Formula & Space group & Functional & Result \\
\hline
RbZnAuTe$_{2}$ & Cmme & DFT-PBEsol & directionally averaged hole effective mass (harmonic mean) 0.502 m₀ \\
Ca$_{3}$Pd$_{9}$B$_{2}$Ge & P$\bar{3}$ & DFT-HSE06 & near-Fermi-level density of states (DOS, window half-width ≈ 0.4 eV) 0.275 states/eV per atom \\